Computed values

According to PET-OMAD-S (machine-learned potential), SnPt3S4 in Pmmm, #47 has a shear modulus (Hill average) of 23.69 GPa and a Young's modulus (Hill average) of 65.27 GPa.